single Ru adatom on Mo(110) with Ga in a quarter of its top layer
functional: PBEsol
remark: the same calculation in r2SCAN+rVV10 missed its lab check on metal adatoms; the added element's arrangement is assumed
adsorption energy relative to the free atom (negative = bound): -6.739 eV

isolated W_ad on Cu(111) (biaxial tension, ε = 3%)
functional: PBEsol
remark: the same calculation in r2SCAN+rVV10 missed its lab check on metal adatoms
adsorption energy relative to the free atom (negative = bound): -3.639 eV

single C atom adsorbed on W(110)
functional: r²SCAN+rVV10
remark: not checked against measurements
adsorption energy relative to the free atom (negative = bound): -8.122 eV

Ru monomer on bare AlN(101̄0)
functional: PBEsol
remark: the same calculation in r2SCAN+rVV10 missed its lab check on metal adatoms; functionals disagree on its spin
adsorption energy relative to the free atom (negative = bound): -3.997 eV

lone molybdenum adatom on a pseudomorphic Rh monolayer film on Ir(111)
functional: r²SCAN+rVV10
remark: this method missed its lab check on metal adatoms; the program warned about an electronic state; the added element's arrangement is assumed
adsorption energy relative to the free atom (negative = bound): -4.470 eV

single Co adatom on monolayer h-BN
functional: PBEsol
remark: the same calculation in r2SCAN+rVV10 missed its lab check on metal adatoms
adsorption energy relative to the free atom (negative = bound): -0.899 eV

a single Ru adatom on two layers of pseudomorphic Ag on Ru(0001)
functional: RPBE
remark: the same calculation in r2SCAN+rVV10 missed its lab check on metal adatoms; the adatom is metastable, as it's lower once it enters or rearranges the surface; the added element's arrangement is assumed
adsorption energy relative to the free atom (negative = bound): -2.762 eV

single Cu atom adsorbed on Rh(111)
functional: r²SCAN+rVV10
remark: this method missed its lab check on metal adatoms; the slab's magnetism may be an artefact
adsorption energy relative to the free atom (negative = bound): -3.449 eV

a single Cu adatom on Co(0001) with Mo in a quarter of its top layer
functional: r²SCAN+rVV10
remark: this method missed its lab check on metal adatoms; the added element's arrangement is assumed
adsorption energy relative to the free atom (negative = bound): -3.604 eV

single Zn adatom on Si(111), with one CH3 on each top Si atom
functional: PBEsol
remark: the same calculation in r2SCAN+rVV10 missed its lab check on metal adatoms
adsorption energy relative to the free atom (negative = bound): -0.041 eV

a single Ga adatom on bare GaN(10-10)
functional: HSE06+D3(BJ)//r²SCAN+rVV10
remark: the same calculation in r2SCAN+rVV10 missed its lab check on metal adatoms; D3's coefficients switch near this geometry
adsorption energy relative to the free atom (negative = bound): -2.461 eV

isolated S adatom on graphene
functional: PBEsol
remark: not checked against measurements
adsorption energy relative to the free atom (negative = bound): -1.023 eV

single Mo atom adsorbed on Al(111)
functional: r²SCAN+rVV10
remark: this method missed its lab check on metal adatoms; functionals disagree on its spin
adsorption energy relative to the free atom (negative = bound): -2.589 eV

single Pd atom adsorbed on Ni(111)
functional: r²SCAN+rVV10
remark: this method missed its lab check on metal adatoms
adsorption energy relative to the free atom (negative = bound): -3.756 eV

single W atom adsorbed on monolayer WSe₂
functional: rev-vdW-DF2
remark: the same calculation in r2SCAN+rVV10 missed its lab check on metal adatoms; the adatom is metastable, as it's lower once it enters or rearranges the surface
adsorption energy relative to the free atom (negative = bound): -1.332 eV

single Ta adatom on bare θ-TaN(0001), ending in Ta
functional: rev-vdW-DF2
remark: the same calculation in r2SCAN+rVV10 missed its lab check on metal adatoms
adsorption energy relative to the free atom (negative = bound): -6.812 eV

single W atom adsorbed on Au(111)
functional: RPBE
remark: the same calculation in r2SCAN+rVV10 missed its lab check on metal adatoms; the adatom is metastable, as it's lower once it enters or rearranges the surface
adsorption energy relative to the free atom (negative = bound): -2.615 eV

a single Ru adatom on two layers of pseudomorphic Mo on Ta(110)
functional: PBEsol
remark: the same calculation in r2SCAN+rVV10 missed its lab check on metal adatoms; the added element's arrangement is assumed
adsorption energy relative to the free atom (negative = bound): -6.941 eV

P monomer on bare InP(110)
functional: rev-vdW-DF2
remark: not checked against measurements
adsorption energy relative to the free atom (negative = bound): -2.432 eV

single Pt atom adsorbed on clean orthorhombic NiSi(010) (Pnma axes, b shortest)
functional: r²SCAN+rVV10
remark: this method missed its lab check on metal adatoms; the thin slab distorts; the surface is metastable, as it has a lower form
adsorption energy relative to the free atom (negative = bound): -7.113 eV

lone Rh adatom on Ti-terminated TiN(111) with nothing else adsorbed
functional: RPBE
remark: the same calculation in r2SCAN+rVV10 missed its lab check on metal adatoms; the program warned about an electronic state; the slab's magnetism may be an artefact
adsorption energy relative to the free atom (negative = bound): -5.748 eV

Ir monomer on bare MgO(100)
functional: HSE06+D3(BJ)//r²SCAN+rVV10
remark: the same calculation in r2SCAN+rVV10 missed its lab check on metal adatoms
adsorption energy relative to the free atom (negative = bound): -2.062 eV